Simulation summary

1. rhombohedral In3Se2S2 [R-3m, rhombohedral]: DFT (r2SCAN) density 4.78 g/cm³, energy relative to competing phases 98 meV atom⁻¹, atomisation energy per atom 3.22 eV atom⁻¹, N(E_F) 0.46 per eV per atom